Computed values

Calculations on the (110) surface of MgLaCuZn in F-43m (4.9 Å film) with r2SCAN+D4+SOC yield a surface energy σ of 1.00 J/m2.

Calculations on the (11-20) surface of CdInSbS in R3m (8.8 Å film) with r2SCAN+SOC (remark: doubtful: it includes the strain energy of another functional's geometry) yield a surface energy σ of 0.32 J/m2.